Calculated properties

Calculations on a C atom (bonded to 2 O and C) of intact adsorbed acetic acid on fluorinated (001)-oriented m-HfO2 slab with 7.6 bridge-bonded F atoms per nm² (adsorbate coverage of 0.95 per nm²) with HSE06 ΔSCF on r2SCAN+rVV10 geometries (remark: its lab check passed, but had no case like this; one of several forms of this termination; the surface is metastable, as it has a lower form; less sure, as electrons probably drifted into a level that the hole pulls down) yield a BE(C 1s) relative to E_vac of the surface prior to adsorption (single-line experimental calibration) of 295.60 eV.
With HSE06 ΔSCF on r2SCAN+rVV10 geometries, we obtain for a C atom (in C3H6O; bonded to O and 2 C, and to C of the surface) of reacted acetone (turned into C4H9O (with CH3 from the slab, on Si)) on a-SiO2 capped with 2.1 trimethylsiloxy and 2.1 OH groups per nm² (adsorbate coverage of 0.69 per nm²) (remark: its lab check passed, but had no case like this; one small patch, and a learned potential made the glass; the surface is metastable, as it has a lower form; other products may be lower) a BE(C 1s) relative to E_vac of the surface prior to adsorption (single-line experimental calibration) of 291.50 eV.